Formula	System	Method	Result
TiN (100), bare	reaction EtOH → OEt* + H* (by O-H scission, with the H going to the surface's N; EtOH = ethanol), A = 1.16 nm² per cell	r2SCAN+rVV10	d_TS(H–N) of the bond formed in the reaction 1.26 Å; O–H separation at the saddle point for the bond that breaks 1.27 Å; lower bound on the imaginary frequency along the reaction coordinate at the transition state 1076 cm⁻¹; zero-point vibrational energy (ZPVE) correction to the transition-state energy vs separated reactants -0.12 eV
hydroxyl-covered β-Ga2O3(010) surface bearing 5.8 terminal and 5.8 bridging OH groups nm⁻²	reaction O-H* + O-Sn(NMe2)3* → (O)2Sn(NMe2)2* + HNMe2 (later ligand exchange; following O-H* + Sn(NMe2)4 → O-Sn(NMe2)3* + HNMe2; the grafted Sn is bonded to one O and one OH of the surface), A = 1.37 nm² per surface cell	r2SCAN+rVV10	transition-state interatomic distance of the H–N bond made in the reaction 1.45 Å; transition-state interatomic distance of the Sn–O bond made in the reaction 2.29 Å; R(O-H) in the transition-state geometry, bond broken 1.12 Å; R(Sn-N) in the transition-state geometry, bond broken 2.17 Å; ν_i(TS), lower bound 400 cm⁻¹